Computed values

* fluorite-structured BaF2(110) covered by Ti(0001): r2SCAN+rVV10 with HSE06 band edges electron barrier 1.60 eV
* K3Sb(0001)/Bi2Te3(0001) heterostructure: r2SCAN+rVV10 with HSE06 band edges valence offset (film less substrate) 0.936 eV, conduction offset (film less substrate) 1.54 eV
* F-43m ZnTe(110) on Fm-3m BaO(100), fit 2: r2SCAN+rVV10 work of separation 0.379 J/m², shortest distance across 1.85 Å, interface dipole 1.28 eV
* BaF2(110)/Ta3N5(001): r2SCAN+rVV10 work of separation 1.07 J/m², shortest distance across 2.05 Å, interface dipole -2.28 eV